DFT results

r²SCAN+rVV10 run on Si₀.₅Ge₀.₅(100) with Si–OH and Ge–H on every dimer, alternating sides along the dimer row, surface Si atom (bonded to O, Si and Ge, and to F of the adsorbate; 1.5 Å below the adsorbate-free surface's top heavy atom) beside reacted XeF2 (split into Xe (with no bond to the surface), F (on Ge) and F (on Si)), θ = 0.82 nm⁻² (remark: one random arrangement of the alloy; other products may be lower) finished: d_Si-O = 1.64 Å, d_Si-Si = 2.35 Å, d_Si-Ge = 2.37 Å, Si–F(ads) bond length = 1.61 Å